Calculated properties

Sr2MnGaO5 [Ima2] by r2SCAN+U -> distance to the next valence band of its spin 0.30 eV
SrLaMgRuO6 [Pc] by r²SCAN -> distance to the next valence band of its spin 0.00 eV
MoGdO4F [P2_1/c] by r²SCAN -> distance to the next valence band of its spin 0.00 eV
C8H22CeCl3O3 [P-1] by r2SCAN+rVV10 -> distance to the next valence band of its spin 0.02 eV, distance to the valence top of the other spin 2.60 eV